First-principles data

[PBEsol] Ag1 Au2 Ca3 P1 Sb2 (Amm2) (remark: doubtful: the cell and its end members may not have kept one structure): ΔE_mix vs. P-62m Ca3Ag3PSb2 and P-62m Ca3Au3PSb2 = -1.480 meV per atom
[r2SCAN+rVV10] Ag2 Au1 Ca3 P1 Sb2 (Amm2) (remark: doubtful: it includes the strain energy of another functional's geometry): ΔE_mix vs. P-62m Ca3Ag3PSb2 and P-62m Ca3Au3PSb2 = -1.859 meV per atom